Simulation summary

[PBEsol] monoclinic ordered MgSnSe1.5Te0.5 (Cm), -3% biaxial (100) strain at constant perpendicular cell length (remark: doubtful: the gap is so narrow that the bands may be crossed or inverted): calculated smallest direct gap = 0.660 eV